Formula; Symmetry; System; Functional; Remark; Result
a-InGaZnO₄ (cooling rate 270 K/ps); -; "Ga atom (bonded to 4 O; 2.51 Å from the defect) at an O vacancy (charge +2; the missing O was bonded to 1 In, 1 Ga and 1 Zn; nearest metals In at 1.9 Å, Zn at 2.0 Å, Ga at 2.5 Å, Ga at 3.1 Å and Ga at 3.3 Å)"; DFT-r2SCAN; "not checked against measurements; a learned potential made the glass; without the cell's charged background, about 0.2 eV higher per unit of positive charge; with the core hole its sign may differ"; "Ga 1s XPS binding energy shift (initial-state approximation) referenced to the mean of all Ga sites in the defect-free film 0.00 eV; initial-state Ga 1s core-level binding energy shift relative to the same atom in the defect-free structure 0.13 eV"
non-crystalline In–Ga–Zn oxide with [In]:[Ga]:[Zn] = 5:1:6; -; "O atom (bonded to 4 In; 3.45 Å from the defect) at interstitial H (charge +1; as a hydroxyl; nearest metals Zn at 2.6 Å, Ga at 2.7 Å, Zn at 2.8 Å, Zn at 2.8 Å and In at 2.9 Å)"; DFT-r2SCAN; "not checked against measurements; a learned potential made the glass; without the cell's charged background, about 0.2 eV higher per unit of positive charge; with the core hole its sign may differ"; "O 1s XPS binding energy shift (initial-state approximation) referenced to the mean of all O sites in the defect-free film 0.77 eV; initial-state O 1s core-level binding energy shift relative to the same atom in the defect-free structure 0.12 eV"
rutile SnO₂; -; C incorporated on the O sublattice, charge +4, atom: O with 1 C at 1.43 Å and 2 Sn at 2.10 to 2.29 Å, 1.4 Å from the defect; HSE06 ΔSCF on r2SCAN geometries; "such values missed their lab check; metastable, as the same atoms form a lower defect; a lower, rearranged state exists"; ΔEB(O 1s) relative to the perfect crystal 3.27 eV
clean NiAl(110); -; "surface Al atom (bonded to 6 Ni and 4 Al, and to C of the adsorbate; 0.1 Å below the adsorbate-free surface's top heavy atom; one of 2 alike) beside intact adsorbed C2H2, surface coverage 1.08 nm⁻²"; r2SCAN on r2SCAN+rVV10 geometries; -; "Bader atomic charge q(Al) in the electronic ground state 1.87 e; Al Bader charge (core-hole state, incl. hole charge) 0.46 e"
solid Ni(C12H28NP2SeTe)2 (C12H28NP2SeTe has SMILES CC(C)P(=[Se])(N=P([Te-])(C(C)C)C(C)C)C(C)C); -; molecular crystal, space group P-1, 1 formula unit per primitive cell; rev-vdW-DF2; -; "mean Ni-Se bond length 2.349 Å; mean Ni-Te bond length 2.496 Å; shortest H···H contact between neighboring molecules 2.13 Å; shortest C···H contact between neighbouring molecules 2.85 Å; shortest Te···H contact between neighbouring molecules 3.10 Å"
an extra Ru atom in amorphous Nb2O5; -; mean over cells' lowest sites; PBEsol on r2SCAN geometries; "not checked against measurements; a learned potential made the glass; this method may prefer other sites; charge or spin leaves the guest in some cells"; E(0/+) - E_VBM 2.43 eV
Ir(111) with a terrace Cl coverage of 1.0 nm⁻²; -; etch step *IrCl2 + *Cl → IrCl3(g) (the Ir is an adatom, and takes Cl from the terrace), 1.02 nm^2 surface supercell; rev-vdW-DF2//r2SCAN+rVV10; "not checked against measurements; a lower path may exist; other bonds change too; the open-shell product is less sure"; overall barrier height with desorption, max(Ej − Ei) for state j after state i 4.37 eV
elementary step CCHCHCHC* + * → CHCHCHC* + C* on Ru(10-11); -; -; rev-vdW-DF2; this method missed its lab check; ETS − EIS, with the adsorbed reactant as initial state 1.35 eV
non-crystalline In–Ga–Zn oxide with [In]:[Ga]:[Zn] = 1:1:2; -; "In atom (neighbours O at 2.14, 2.14, 2.21 and 2.27 Å; nearest metal In at 3.40 Å; 2.09 Å from the defect) with the most spin in its sphere at an O vacancy holding two H (charge +1; as H2; the missing O was bonded to 2 In and 2 Zn; nearest metals In at 2.1 Å, Zn at 2.3 Å, In at 2.6 Å, Zn at 3.0 Å and Ga at 3.4 Å)"; DFT-r2SCAN; "a learned potential made the glass; it may ionize in a larger cell; this form is never the stable one in HSE06"; "integrated s spin density within the atom's PAW sphere 0.169 electrons; p-electron spin moment of the atom within its PAW sphere 0.074 electrons; local d spin magnetization in the PAW sphere 0.006 electrons"
single Co adatom on the Rh(111) surface; -; -; r2SCAN+rVV10; "this method missed its lab check on barriers; the slab's magnetism may be an artefact"; Ed (hopping, easiest direction) 0.128 eV
amorphous In-Zn oxide (In:Zn = 1:3); -; "O atom (of a hydroxyl; neighbours Zn at 1.96 Å (which has 4 O), Zn at 2.10 Å (5 O), Zn at 2.13 Å (4 O); H at 0.981 Å; 0.98 Å from the defect) at interstitial H (charge +1; as a hydroxyl; nearest metals Zn at 2.5 Å, Zn at 2.5 Å, Zn at 2.6 Å, Zn at 2.6 Å and Zn at 2.6 Å), 1 eV broadening, energy scale calibrated to ZnO's measured peak"; r2SCAN with half a core hole; "not checked against measurements; a learned potential made the glass; includes a lasting rearrangement of the glass"; "O K-edge absorption cross section at the 1st of 2 peaks 0.97 Mb; O K-edge XAS peak cross-section (peak 2 of 2) 1.28 Mb"
α-quartz SiO2; P3221; Zr on Si's site next to a vacancy of O, charge -1, spin 1/2, about C1 symmetry, nucleus: O with 1 Si at 1.58 Å and 1 Zr at 2.01 Å, 2.01 Å from the atom with the most spin; DFT-HSE06; -; "¹⁷O Fermi contact term -3.23 MHz; ¹⁷O axial hyperfine parameter b with A∥ = a + 2b -4.65 MHz; eQV_zz/h at the ¹⁷O nucleus -2.45 MHz; asymmetry of the EFG tensor 0.20; net unpaired spin inside the atomic Voronoi polyhedron 0.049 electrons; atomic p spin population ρp (PAW sphere) 0.011 electrons"
gas-phase dissociative ionization e⁻ + InMe3 → InMe2 + CH3⁺ + 2 e⁻; -; -; PBE0-D3(BJ)//ωB97X-D3(BJ); not checked against measurements; reaction threshold energy from thermochemistry at 0 K 12.59 eV
wurtzite GaN alloyed with Mg and Zr at 8.33% and 8.33% of the cation sites, respectively; -; film orientation (0001), -2% biaxial strain, Ga₄₀Mg₄Zr₄N₄₈ simulation cell, one quasi-random structure; r2SCAN+rVV10; -; "average Bader charge of Ga 1.66 e; average Bader charge of Mg 1.69 e; average Bader charge of Zr 2.28 e; average Bader charge of N -1.72 e"
prereaction complex for MoOCl₄(g) + Si(OCH₃)(OSiH₃)₃(g) → MoO(CH₃O)Cl₃(g) + SiCl(OSiH₃)₃(g); -; "singlet; second reactant: a molecular model of a methoxy group; surface modeled: silica"; ωB97X-D3(BJ); -; "Si–Cl distance (bond formed in the reaction) 3.36 Å; Si-Cl Mayer bond order (bond formed by the reaction) 0.04"
gaseous GaCl3(thf); -; name: trichloro(tetrahydrofuran)gallium; ωB97M-V without VV10//ωB97X-D3(BJ); not checked against measurements; static electronic polarizability (αxx + αyy + αzz)/3 17.5 Å3
Pca2_1 ZrO₂:(Y,Ti) with 12.5% Y and 6.25% Ti on the cation sublattice and 3.12% charge-compensating V_O on the O sublattice; -; zero stress, single Zr₂₆Y₄Ti₂O₆₂ SQS, homogeneous polarization switching via Pbcm, O ions crossing the cation planes; HSE06 on r2SCAN+rVV10 geometries; "not checked against measurements; the polar phase is strongly distorted"; activation barrier for ferroelectric switching 145.1 meV per formula unit
rutile GeO₂; P4₂/mnm, #136; N incorporated on the O sublattice, defect conc. 1E20/cm³, zero charge, 1 unpaired e⁻, directional avg.; PBEsol (partly with r2SCAN force constants) + T-matrix and Boltzmann transport; "the same calculation in r2SCAN missed its lab check; leaves out scattering by the defect's spin or reorientation"; "lattice contribution to the thermal conductivity at 200 K 74.6 W/(m·K); lattice contribution to the thermal conductivity at 400 K 30.5 W/(m·K); lattice contribution to the thermal conductivity at 600 K 19.2 W/(m·K)"
bare β-Si3N4(0001); -; "Cl atom (bonded to Hf, and to Si of the surface; one of 3 alike) of intact adsorbed HfCl4, coverage 0.67 per nm²"; PBEsol ΔSCF on r2SCAN+rVV10 geometries; "its lab check passed, but had no case like this; the surface is metastable, as it has a lower form; partly dissociated, with a bond stretched by over 18%"; Cl 2p3/2 binding energy (referenced to the vacuum level of the adsorbate-free surface, calibrated to one measured line) 205.34 eV
gaseous Ta(NMe2)3; -; name: tris(dimethylamido)tantalum; r2SCAN-D4//ωB97X-D3(BJ); "not checked against measurements; the ion is at best metastable"; "EA (adiabatic) -0.02 eV; vertical photodetachment energy of the anion 0.18 eV"
gaseous H2Se; -; name: hydrogen selenide; r2SCAN-D4//ωB97X-D3(BJ); not checked against measurements; first adiabatic ionization energy 9.74 eV
non-crystalline In–Ga–Zn oxide with [In]:[Ga]:[Zn] = 2:1:2; -; "O atom (bonded to 1 In and 3 Zn; 3.69 Å from the defect) at interstitial H (charge -1; as a hydroxyl; nearest metals Zn at 2.3 Å, Zn at 2.4 Å, In at 2.5 Å, In at 2.7 Å and In at 3.3 Å)"; HSE06 on r2SCAN geometries; "such values missed their lab check; a learned potential made the glass; metals trap two of the electrons, and in HSE06 such forms are almost never as stable as charge +1; includes a lasting rearrangement of the glass"; C_Q(¹⁷O) -2.07 MHz
clean MgO(100); -; reaction Hf(NMe2)4 → Hf(NMe2)3* + NMe2* (dissociative adsorption), periodic surface cell, 1.41 nm²; rev-vdW-DF2//r2SCAN+rVV10; not checked against measurements; E_ads of the unreacted molecule (negative = bound) -1.41 eV
gaseous Zn(C2H5)I; -; -; ωB97X-D3(BJ); -; total dipole moment 2.20 D
gas-phase reaction SiMe3Cl + H2O → SiMe2Cl(OH) + CH4; -; -; transition-state theory on r2SCAN-D4//PBE0-D3(BJ); "not checked against measurements; the barrier from the reactants' complex may be much higher"; "log10 k_eff (s⁻¹) per molecule at 100 Pa co-reactant pressure and 200 °C -16.1; log10 k_eff (s⁻¹) per molecule at 100 Pa co-reactant pressure and 300 °C -12.9; log10 k_eff (s⁻¹) per molecule at 100 Pa co-reactant pressure and 400 °C -10.6"
non-crystalline In–Ga–Zn oxide with [In]:[Ga]:[Zn] = 1:3:6; -; "O atom (neighbours Zn at 1.82 Å (which has 4 O), Ga at 1.82 Å (4 O), Zn at 1.94 Å (4 O); 3.88 Å from the defect) at an O vacancy holding one H (charge -1; as H on metal; the missing O was bonded to 1 In, 2 Ga and 1 Zn; nearest metals Ga at 1.7 Å, Ga at 1.7 Å, Zn at 1.9 Å, In at 2.6 Å and Ga at 3.2 Å)"; HSE06 ΔSCF on r2SCAN geometries; "not checked against measurements; a learned potential made the glass; metals trap two of the electrons, and in HSE06 such forms are almost never as stable as charge +1; without the cell's charged background, about 0.2 eV higher per unit of positive charge"; O 1s core-level shift (CLS) from the mean O binding energy in the pristine film -0.39 eV
vacancy-compensated Sr-doped Pca2₁ HfO₂, Sr on 3.12% of cation sites and vacancies on 1.56% of O sites; -; single-domain (001) epitaxial film at -1% in-plane biaxial strain, single Hf₃₁SrO₆₃ SQS, 1 ∥ long axis, 3 ∥ polarization defined relative to the fluorite phase; DFT (LDA); not checked against measurements; substrate-clamped piezoelectric constant d33,f in the out-of-plane direction -3.09 pm/V
gas-phase reaction Ni(tfac)2 → Ni(tfac) + tfac; -; tfac: trifluoroacetylacetonato; r2SCAN-D4//PBE0-D3(BJ); "not checked against measurements; a ground state's spin is unsure"; bond dissociation enthalpy at 298 K 399.5 kJ/mol
gas-phase oxidative addition NbCp(CO)3 + NH3 → NbH(NH2)Cp(CO)3; -; -; ωB97X-D3(BJ); -; charge on the niobium centre in the product by Hirshfeld partitioning 0.42 e
O₂ on chlorinated monoclinic HfO₂(-111) with 2.3 singly coordinated (terminal) and 6.9 bridging Cl per nm²; -; molecularly adsorbed at 0.76 per nm²; HSE06-D3//r2SCAN+rVV10; not checked against measurements; E_ads (negative for stable adsorption) -0.11 eV
electron-attachment-induced cleavage of vapor-phase C₃F₆ into neutral CF₃CFCF and the atomic fluorine anion; -; parent molecule: hexafluoropropene; B2GP-PLYP-D3(BJ)//ωB97X-D3(BJ); not checked against measurements; reaction threshold energy from thermochemistry at 0 K 2.00 eV
RP-phase Sr₃Ti₂O₇; -; stress-free, space group I4/mmm, the ideal Ruddlesden-Popper cell's axes a ≤ b, single domain at 0 K and fixed strain; r2SCAN+rVV10 with its own Born charges and ε∞; this method missed its lab check; "static κ along the a axis 131; zero-frequency dielectric constant for E ∥ b 131; static k value in the c direction 26.9"